Computed values

formula	symmetry	case	functional	remark	average electron effective mass [m₀]
BaSrZr2O6	Cmcm	+1.6% biaxial strain in the (001) plane, other dimensions held	r²SCAN	-	0.61
tantalum niobium oxide TaNbO5	C2/m	-	PBEsol	doubtful	0.40
NbTaAgLiO6	C2	-	WC	-	1.14
Zr2SiGeO8	Cm	-	r²SCAN	doubtful	1.28
Li8SiGeO8	Amm2	-	PBE+D3	-	0.64
InScN2	P3m1	on the lattice of YScN2	r2SCAN+rVV10	-	0.56
Ga3PAs2	P3m1	at 6 GPa	GLLB-SC	-	0.19
gallium cadmium indium oxide GaCdInO4	R3m	at 7.5 GPa	PBEsol	-	0.17
hafnium tin oxide HfSn3O8	C222	-1.5% biaxial strain in the (001) plane	r²SCAN	-	0.34
indium gallium nitride InGa2N3	Imm2	at 1 GPa	PBEsol	-	0.09
GeBiSbTe4	-	isolated sheet, +2% uniaxial strain in its plane, at right angles to a shortest lattice vector	PBE	-	0.12
InGaN2	Cm	-3% uniaxial strain along [001]	PBEsol	-	0.07
Sc2AlGa2N5	R3m	-	LAK	-	0.55
MgSn3O4	P4mm	-	LDA	-	0.49
potassium titanium tungsten oxide K2TiWO6	R3m	-	LDA+U	-	1.03
ordered ReSe1.5S0.5	-	isolated sheet, -0.75% biaxial strain in its plane	PBEsol	doubtful	1.41